- orthorhombic Li3WO3N (Pmn2_1): HSE06 calculated energy gap 5.8 eV
- orthorhombic KBeB3N4 (Pmm2): r2SCAN signed distance to the hull of all other phases (positive above) -6 meV/atom
- tetragonal ZnIn4Sb5 (I-4): r²SCAN+rVV10 density ρ 5.70 g/cm^3, signed distance to the hull of all other phases (positive above) 29 meV/atom, E_coh 2.75 eV per atom, DOS at the Fermi level 0.31 per eV per atom
- hexagonal CsBaAu4 (P6/mmm): phonons alone in r²SCAN, at 300 K electronic mean free path ℓ at room temperature calculated with r²SCAN 12.9 nm
- orthorhombic NaBaBi (Pnma): HSE06+D3 formation energy -1.0 eV per atom
- trigonal NbMo5 (P-3m1): r2SCAN net magnetization 0.0 μB per atom
- orthorhombic LuAuS2 (Pnma): r2SCAN volume 23 Å³/atom
- Ca7Tl3N2 (Cmmm): r2SCAN net magnetization 0.0 μB per atom